Computed values

Task: estimate the r2SCAN on HSE06 geometries result for a Ti–N defect pair (Ti(Zr)–N(O)) in baddeleyite (ZrO₂) (charge 0, spin 1/2, on the O site with 3 Zr at a mean 2.09 Å, about C1 symmetry, nucleus: O with 3 Zr at 2.05 to 2.16 Å, 2.83 Å from the atom with the most spin) (remark: this charge is never the stable one; in a test radical the isotropic part was over 25% off the all-electron value).
Answer: ¹⁷O isotropic hyperfine coupling constant -6.60 MHz and A_dip(¹⁷O) (A∥ = A_iso + 2A_dip) -4.41 MHz

Q: What does r2SCAN molecular dynamics give for the recoil ejection of Cl from the surface of initially bare amorphous InGaZnO4, then modified (added HCl: 6.0 per nm²) (kick along the outward normal to the Cl atom, which has 1 Cl-Zn bond to the surface and lies 0.59 Å below the highest atom, 1.16 nm² cell at 0 K, one trajectory after a recoil of 5.093 eV) (remark: a learned potential made the glass)?
A: The ΔE_pot(t = 10.3 fs) is 0.45 eV, the ΔE_pot(t = 20.8 fs) is 1.24 eV, the ΔE_pot(t = 32.8 fs) is 2.06 eV, the ΔE_pot(t = 46.3 fs) is 2.73 eV, the ΔE_pot(t = 62.8 fs) is 3.25 eV and the ΔE_pot(t = 80.8 fs) is 3.53 eV.

Task: estimate the harmonic transition-state theory on rev-vdW-DF2 result for the reaction CoH(PF3)4* → Co(PF3)4* + H* on Si-terminated CoSi2(111) precovered with 5.4 Cl per nm² (1.49 nm² cell) (remark: this method missed its lab check on clean surfaces' barriers; only an estimate, as no saddle converged; may be too fast, as any rise to the separated fragments isn't counted).
Answer: log10(k1/s⁻¹), forward step, T = 200 °C 5.6, log10(k1/s⁻¹), forward step, T = 300 °C 6.8, log10(k1/s⁻¹), forward step, T = 400 °C 7.7 and log10 of the reactive uptake coefficient at 300 °C, excluding site blocking by the layer -4.7

Q: What does r2SCAN+rVV10//rev-vdW-DF2 give for the surface reaction SiHCl₃_ad → SiHCl₂_ad + Cl_ad on Si-terminated TaSi₂(10-12) in the presence of 15.7 coadsorbed F per nm² (simulation cell of 1.53 nm² in the surface plane) (remark: the same calculation in rev-vdW-DF2 missed its lab check on clean surfaces' barriers; the surface itself rearranges; the layer rearranges into a lower form than its reference; the layer has a lower arrangement that the search missed; counts from the reactant's rearranged layer; the top may be too high, as its layer is in a higher form than the reactant's; the search may have missed a lower arrangement of the layer; may include a further rebuilding of the surface; further bonds break past the saddle)?
A: The ETS − EIS, with the adsorbed reactant as initial state is 3.15 eV.

Q: What does optB88-vdW//rev-vdW-DF2 give for the reaction CoCp(CO)2(g) + 5 O2(g) → Co(s) + 5 CO2(g) + 2 CO(g) + 5/2 H2(g) (remark: this method missed its lab check, putting depositions too far uphill)?
A: The reaction energy (electronic) is -18.79 eV, the Gibbs free energy change at 200 °C for gaseous reactants and products each at 1 bar is -21.17 eV, the Gibbs free energy change at 300 °C for gaseous reactants and products each at 1 bar is -21.59 eV and the Gibbs free energy change at 400 °C for gaseous reactants and products each at 1 bar is -22.01 eV.

Q: What does r2SCAN ΔSCF on r2SCAN+rVV10 geometries give for a surface F atom (bonded to Si, and to Hf of the adsorbate; level with the adsorbate-free surface's top heavy atom) beside intact adsorbed Hf(NEtMe)4 on α-cristobalite SiO₂(101) at a surface fluorine coverage of 4.9 nm⁻² (surface concentration Γ = 0.61 nm⁻²) (remark: its lab check passed, but had no case like this)?
A: The F 1s binding energy (referenced to the vacuum level of the adsorbate-free surface, calibrated to one measured line) is 691.75 eV.

Task: estimate the G0W0@ωB97X-D3(BJ)//ωB97X-D3(BJ) result for gaseous InMe2(AsH3) (name: (arsine)dimethylindium) (remark: not checked against measurements).
Answer: vertical ionization energy from occupied level 1 (counted from the HOMO, degenerate levels as one) 6.3 eV, vertical ionization energy from occupied level 2 (counted from the HOMO, degenerate levels as one) 8.6 eV, vertical ionization energy from occupied level 3 (counted from the HOMO, degenerate levels as one) 9.1 eV, vertical ionization energy from occupied level 4 (counted from the HOMO, degenerate levels as one) 10.1 eV, vertical ionization energy from occupied level 5 (counted from the HOMO, degenerate levels as one) 10.3 eV and vertical ionization energy from occupied level 6 (counted from the HOMO, degenerate levels as one) 12.6 eV

Task: estimate the DD-PBE0 on HSE06 geometries result for Co on In's site in bixbyite In2O3 (space group Ia-3) (charge -1, spin 3/2, on the In site with 6 O at a mean 2.19 Å, about C2 symmetry, nucleus: In with 6 O at 2.16 to 2.21 Å, 3.78 Å from the atom with the most spin, mean of 2 alike) (remark: rough, as it's sensitive to the k-mesh; the isotropic part lacks core polarization).
Answer: isotropic hyperfine coupling constant a_iso for ¹¹⁵In 8.43 MHz and anisotropic ¹¹⁵In hyperfine interaction constant b (A∥ = a + 2b) 0.56 MHz

Q: What does LAK on r2SCAN geometries give for a Zn atom (neighbours O at 1.93, 1.95 and 1.98 Å; H at 1.65 Å; nearest metal Zn at 2.77 Å; 1.65 Å from the defect) at interstitial H (charge -1; as H on metal; nearest metals Zn at 1.7 Å, In at 2.0 Å, Zn at 2.7 Å, In at 2.8 Å and Zn at 2.9 Å) in amorphous ternary oxide containing indium and zinc in a mole ratio of 1 to 2 (remark: such values missed their lab check; a learned potential made the glass; usually not the lowest form at this charge; includes a lasting rearrangement of the glass)?
A: The ⁶⁷Zn quadrupole coupling constant (C_Q) is 13.7 MHz and the η (EFG) is 0.12.

Q: What does r2SCAN on HSE06 geometries give for a Ti–Mg defect pair (Ti(Al)–Mg(Al)) in AlN (charge +1, spin 1/2, about Cs symmetry, nucleus: Al with 4 N at 1.87 to 1.91 Å, 1.91 Å from the atom with the most spin)?
A: The aluminum-27 nuclear quadrupole coupling eQV_zz/h is 4.91 MHz and the Voronoi spin population of the atom is -0.002 electrons.

Q: What does ωB97X-D3(BJ) give for gaseous CoH(iPr-amd)⁻ (triplet, anion of: (N,N'-diisopropylacetamidinato)hydridocobalt)?
A: The Co–H interatomic distance (central atom to ligand) is 1.621 Å, the minimum Co–N distance between central atom and ligand is 2.036 Å, the longest Co–N distance from the central atom to a ligand is 2.422 Å, the narrowest H–Co–N angle is 134 °, the largest ∠H–Co–N is 166 ° and the N–Co–N angle is 59 °.

Q: What does rev-vdW-DF2 give for the reaction Si2H6* → SiH3SiH2* + H* on Si-terminated tetragonal MoSi2(112) precovered with 3.6 (Cp) per nm² (simulation cell of 1.65 nm² in the surface plane) (remark: this method missed its lab check on clean surfaces' barriers; the layer rearranges into a higher form than its reference, and a lower one may exist; the search may have missed a lower arrangement of the layer)?
A: The ETS − EIS, with the adsorbed reactant as initial state is 1.14 eV, the ETS − E(separately adsorbed products) is 1.04 eV and the ETS relative to the gas-phase reactant is 0.81 eV.

Q: What does HSE06 on r2SCAN geometries give for an H atom (neighbours Ga at 1.65 Å (which has 4 O), Ga at 1.80 Å (5 O); nearest O at 2.23 and 2.36 Å) at interstitial H (charge -1; as H on metal; nearest metals Ga at 1.7 Å, Ga at 1.8 Å, Ga at 2.6 Å, Ga at 2.9 Å and Ga at 3.2 Å) in non-crystalline Ga₂O₃ (remark: such values missed their lab check, which had only other elements; a learned potential made the glass; usually not the lowest form at this charge)?
A: The nuclear quadrupole coupling constant C_Q of ²H is 0.085 MHz and the η (EFG) is 0.05.

Task: estimate the rev-vdW-DF2 result for the dissociation of adsorbed CH₃ into adsorbed CH₂ and H on Ir(211) with 8.2 preadsorbed CH₃ per nm² (simulation cell of 1.09 nm² in the surface plane) (remark: not checked against measurements; the layer rearranges into a higher form than its reference, and a lower one may exist).
Answer: reaction energy relative to isolated adsorbed species, without coadsorbate interactions -0.12 eV

Task: estimate the DFT-HSE06 result for an In dangling bond (backed by two P and one O) near the interface of Al2O3 on In-terminated InP(001) (0.4 Å into the InP from interface 2, the lower cation-terminated (001) face of InP against Al2O3, total charge 0, reaction: In-H + H′2 → In-H′ + HH′) (remark: one path at one site in one model; the products have a lower arrangement; not checked against measurements).
Answer: backward barrier 0.48 eV and energy of reaction (final minus initial state) 0.21 eV

Task: estimate the DFT-r2SCAN result for B_Si in the vicinity of the Si₄O₅N₂/Si(001) interface (1.5 Å into the amorphous Si4O5N2 from interface 2, at a site bonded to 1 N + 3 O, Fermi level at the VBM of Si, against α-rhombohedral B and Si) (remark: one site in one model; not checked against measurements).
Answer: formation energy of the defect with charge q = -1 2.17 eV